Cu2CoBr4 (space group I-42m) | DFT (PBEsol) (remark: without LO-TO splitting) | highest-frequency Γ mode without LO–TO splitting 237 cm-1
LuLaO2 (space group R-3m) | DFT (PBEsol) (remark: without LO-TO splitting) | highest-frequency Γ mode without LO–TO splitting 437 cm-1